First-principles data

formula	system	theory	remark	result
N$_{2}$H$_{4}$* dissociating to NH$_{2}$NH* + H* on Ru(0001) at 1.3 chd/nm²	1.59 nm² cell, chd: 1,3-cyclohexadiene	RPBE//rev-vdW-DF2	not checked against measurements; the search may have missed a lower arrangement of the layer	reaction energy E$_{rxn}$, non-interacting separate adsorbates -0.70 eV
reaction Hf(CH3)(NH3)Cp2* → Hf(CH3)(NH2)Cp2* + H* on Hf/N-terminated HfN(100)	-	r2SCAN+rVV10//rev-vdW-DF2	this method puts whole depositions too far uphill	reaction energy E$_{rxn}$, non-interacting separate adsorbates -2.48 eV
CoCl$_{2}$(ads) → CoCl(ads) + Cl(ads) on CoSi$_{2}$(111) (Si termination, I precoverage 6.3 nm⁻²)	surface cell area 1.12 nm²	optB88-vdW//rev-vdW-DF2	this method puts whole depositions too far uphill; the layer rearranges into a lower form than its reference; the layer has a lower arrangement that the search missed	reaction energy E$_{rxn}$, non-interacting separate adsorbates -0.54 eV
surface step HI* + O* → OH* + I* on tetragonal MoSi$_{2}$(110) (mixed Mo/Si termination)	-	r2SCAN+rVV10//rev-vdW-DF2	not checked against measurements	reaction energy E$_{rxn}$, non-interacting separate adsorbates -0.86 eV
otherwise clean InAs(001)-β2(2×4)	reaction CH3* + H* → CH4(g) (recombinative desorption) at a threefold atom at the trench's edge and the dimer atom that it bears (In-CH3 and As-H), 2.96 nm² cell	RPBE//r2SCAN+rVV10	not checked against measurements	reaction energy to the separated products -0.79 eV; ΔE$_{rxn}$ (adsorbed products, before desorption) -0.66 eV; E$_{des}$ (product) -0.13 eV
CH2CCHN* → CH2CCN* + H* step on a θ-CuAl2(101) slab with mixed Al/Cu termination	-	r2SCAN+rVV10//rev-vdW-DF2	not checked against measurements; the surface itself rearranges	reaction energy E$_{rxn}$, non-interacting separate adsorbates 0.62 eV
CH* decomposition to C* and H* over carbon-covered Rh(211) (5.6 C adatoms per nm²)	surface cell area 1.07 nm²	rev-vdW-DF2	not checked against measurements; the layer rearranges into a lower form than its reference; the layer has a lower arrangement that the search missed	reaction energy E$_{rxn}$, non-interacting separate adsorbates 0.37 eV
bond scission of adsorbed CHC that gives C2* and H* on iridium (100)	-	rev-vdW-DF2	not checked against measurements	reaction energy E$_{rxn}$, non-interacting separate adsorbates 0.73 eV
α-cristobalite SiO$_{2}$(101) slab with 4.9 single Si–OH groups per square nanometer of surface	reaction O-Hf(OiPr)3* → O-Hf(OH)(OiPr)2* + MeCH=CH2 (alkene elimination; following O-H* + Hf(OiPr)4 → O-Hf(OiPr)3* + iPrOH; the grafted Hf is bonded to one O and one OH of the surface), 1.63 nm² supercell	r2SCAN+rVV10	not checked against measurements	reaction energy to the separated products 1.13 eV; ΔE$_{rxn}$,sep at the best site found 0.93 eV; reaction energy with the products still adsorbed 0.59 eV; energy cost of releasing the product molecule from the surface into the gas phase 0.53 eV
MoOCl$_{4}$(ads) → MoCl$_{4}$(ads) + O(ads) on Mo(110) at a CO precoverage of 10.7 nm⁻²	surface cell area 1.12 nm²	optB88-vdW//rev-vdW-DF2	this method puts whole depositions too far uphill; a pose with a barely broken bond is lower; an adsorbed state may be short-lived; it may split as it lands; a ligand has nearly left the adsorbed molecule	reaction energy E$_{rxn}$, non-interacting separate adsorbates -1.34 eV
the reaction Cu(CF2C(O)CHC(CF3)O)(cod)* → Cu(cod)* + CF2C(O)CHC(CF3)O* on Al/Cu-terminated η2-CuAl(001) (axes b < c < a)	cod: 1,5-cyclooctadiene	optB88-vdW//rev-vdW-DF2	this method puts whole depositions too far uphill	reaction energy E$_{rxn}$, non-interacting separate adsorbates -0.56 eV
*CH$_{3}$C(C)C(C)CH$_{2}$ → *CH$_{2}$C(C)C(C)CH$_{2}$ + *H on the Al/Ru-terminated RuAl(110) facet	-	optB88-vdW//rev-vdW-DF2	not checked against measurements	reaction energy E$_{rxn}$, non-interacting separate adsorbates -0.08 eV